First-principles data

1. SrNb6Sn6 (P6/mmm), neutral Nb vacancy, 26-atom cell: r2SCAN-L mean density of states in a window of roughly ±0.4 eV centred on E_F 0.704 states/eV per atom
2. orthorhombic Ta3MoS6Se2 (Imm2), Sb_S defect (site 2 of 3), sublattice concentration 1/12: DFT-LDA mean density of states in a window of roughly ±0.4 eV centred on E_F 0.569 states/eV per atom